RPBE ΔSCF on r²SCAN+rVV10 geometries gives a Cl atom (bonded to Nb, and to 2 Ru of the surface; one of 2 alike) of intact adsorbed NbCl5 on clean Ru(0001) surface (coverage 0.99 × 10¹⁴ cm⁻²) (remark: not checked against measurements) a Cl 2p3/2 binding energy plus the adsorbate-free surface's work function, minus the 2p3/2 binding energy of Cl bonded to Nb in gaseous NbCl5 at 2.32 Å from its heavy neighbor of -1.59 eV.
HSE06 ΔSCF on r²SCAN+rVV10 geometries predicts that a Cl atom (in a molecule with no bond to the surface; bonded to Hf; accepting 2 H bonds from O) of intact adsorbed HfCp2Cl2 on amorphous SiO2 with 4.1 OH per nm² (coverage 0.69 per nm²) (remark: not checked against measurements; one small patch, and a learned potential made the glass; the surface is metastable, as it has a lower form) has a core-level Cl 2p3/2 binding-energy shift (relative to Cl bonded to Hf in gaseous HfCp2Cl2) of 0.30 eV.
PBEsol ΔSCF on r²SCAN+rVV10 geometries gives a Cl atom (bonded to Al of the surface) of reacted BCl3 (split into BCl2 (on Al and O) and Cl (on Al)) on pristine α-Al2O3(0001) (coverage 0.73 × 10¹⁴ cm⁻²) (remark: not checked against measurements; other products may be lower) a Cl 2p3/2 CLS vs. B-bonded Cl in gas-phase BCl3 of -3.52 eV.
RPBE ΔSCF on r²SCAN+rVV10 geometries predicts that a Cl atom (bonded to 3 Mo of the surface) of reacted Si(nPr)Cl3 (split into C3H7Cl2Si (on O) and Cl (on Mo)) on Mo(110), with half a layer of O in threefold hollows (2×1) (coverage 0.89 per nm²) (remark: not checked against measurements; other products may be lower) has a core-level Cl 2p3/2 binding-energy shift (relative to Cl bonded to Si in gaseous Si(nPr)Cl3, after adding the adsorbate-free surface's work function) of -2.00 eV.
HSE06 ΔSCF on r²SCAN+rVV10 geometries predicts that a Cl atom (bonded to Si; one of 3 alike) of intact adsorbed Si2Cl6 on hydroxylated m-HfO2(-111) with terminal and bridging OH coverages of 2.3 and 2.3 nm⁻² (coverage 0.76 × 10¹⁴ cm⁻²) (remark: not checked against measurements; partly dissociated, with a bond stretched by over 18%; at best metastable, as a reacted form is lower) has a Cl 2p3/2 CLS vs. Si-bonded Cl in gas-phase Si2Cl6 of -1.93 eV.
HSE06 ΔSCF on r²SCAN+rVV10 geometries gives a Cl atom (in ClH2Si; bonded to Si) of reacted SiH2Cl2 (split into ClH2Si (on Si) and Cl (on Si)) on p(2×2) asymmetric-dimer reconstruction of clean Si(100) (coverage 0.85 × 10¹⁴ cm⁻²) (remark: not checked against measurements; other products may be lower) a Cl 2p3/2 CLS vs. Si-bonded Cl in gas-phase SiH2Cl2 of -1.83 eV.
r²SCAN ΔSCF on r²SCAN+rVV10 geometries gives a Cl atom (in Cl2Si; bonded to Si) of reacted Si2Cl6 (split into Cl2Si (on Ir and O), Cl3OSi (with O from the slab, on Ir) and Cl (on Ir)) on Ir(111) with a quarter monolayer of O adsorbed at fcc hollows in a (2×2) pattern (coverage 0.98 × 10¹⁴ cm⁻²) (remark: not checked against measurements; other products may be lower) a BE(Cl 2p3/2) + Φ(adsorbate-free surface) − BE(Cl 2p3/2, Cl bonded to Si in Si2Cl6 gas) of -2.01 eV, a Cl 2p3/2 BE shift, initial-state part (adsorbate-free surface WF added, reference: Cl bonded to Si in gas-phase Si2Cl6) of -0.21 eV and a screening term in ΔEB(Cl 2p3/2) relative to Si-bound Cl in Si2Cl6(g), with the adsorbate-free work function φ added to the Fermi-referenced EB of -1.80 eV.
PBEsol ΔSCF on r²SCAN+rVV10 geometries gives a Cl atom (bonded to Zr; accepting an H bond from O; Cl-Zr 2.44 Å) of intact adsorbed ZrCl4 on amorphous InGaZnO4 with 6.9 OH groups/nm² (coverage 0.86 × 10¹⁴ cm⁻²) (remark: not checked against measurements; one small patch, and a learned potential made the glass; the surface is metastable, as it has a lower form; a bond of the surface opens) a Cl 2p3/2 CLS vs. Zr-bonded Cl in gas-phase ZrCl4 of -3.57 eV.